{"formula": "Sr2Al2Te5", "sg": "P-3m1", "xc": "HSE12s", "theoretical band gap [eV]": 0.9}
{"formula": "FeIr2Al4", "sg": "I4/mmm", "case": "in the unit cell of FeCo2Al4", "xc": "vdW-DF", "theoretical band gap [eV]": 0.0}
{"formula": "Rb3NbO4", "sg": "I-42m", "case": "biaxially strained by +1.5% in the (100) plane", "xc": "DD-r²SCANH", "theoretical band gap [eV]": 6.7}
{"formula": "HgCdSeTe", "sg": "R3m", "case": "in the unit cell of HgMgSeTe", "xc": "PBEsol0", "theoretical band gap [eV]": 0.7}
{"formula": "Bi3SbS3", "sg": "P21/m", "case": "+2% biaxial strain in the (100) plane, other dimensions held", "xc": "revM06", "theoretical band gap [eV]": 2.3}
{"formula": "K3InH2F4", "sg": "C2/m", "xc": "r²SCAN+rVV10", "theoretical band gap [eV]": 5.7}
{"formula": "sodium lanthanum titanate", "sg": "R3", "xc": "hybrid DFT (HSE06)", "theoretical band gap [eV]": 3.8}
{"formula": "PbZnTe2", "sg": "R3m", "case": "+2% (0001) biaxial strain, out-of-plane dimension fixed", "xc": "DD-r²SCANH", "theoretical band gap [eV]": 1.2}